First-principles data

PdNiAu6 [I4/mmm] by PET-OMat-S (machine-learned potential) → lowest zone-center optical phonon frequency (negative if imaginary) 64.63 1/cm
rock-salt neptunium nitride by MACE-MPA-0 (machine-learned potential) → formation enthalpy -1.2 eV atom⁻¹ [lab value: formation enthalpy = -305 kJ/mol, or -1.58 eV/atom (298.15 K, assessed value, from vaporisation data near 2000 K, vapour pressure measurements)]
Ti$_2$VAu [Ama2] by PBEsol (remark: without LO-TO splitting) → highest phonon wavenumber at q = 0 (without LO–TO splitting) 346 1/cm
Ca$_4$SnGeTe$_6$ [C2/m] by r2SCAN (remark: doubtful) → conduction-band effective mass 0.13 m_0